Ca4 O5 Zn1 (R$\bar{3}$m, #166) by r2SCAN+rVV10 -> energy of the next band above the CBM at the same k-point, relative to the CBM 2.30 eV, smallest energy separation to the next band among states near the valence band maximum 0.00 eV, m$_{h}$* along the lightest direction 1.67 m_e, maximum eigenvalue of the hole effective-mass tensor 2.63 m_e, depth of the highest opposite-spin valence state below the valence band maximum 0.00 eV, splitting between the top two valence bands at the VBM 0.00 eV
Cd1 Mg2 S3 (Fdd2, #43) by r²SCAN -> energy of the next band above the CBM at the same k-point, relative to the CBM 1.07 eV, smallest energy separation to the next band among states near the valence band maximum 0.00 eV, m$_{h}$* along the lightest direction 1.01 m_e, maximum eigenvalue of the hole effective-mass tensor 3.27 m_e, depth of the highest opposite-spin valence state below the valence band maximum 0.00 eV, splitting between the top two valence bands at the VBM 0.01 eV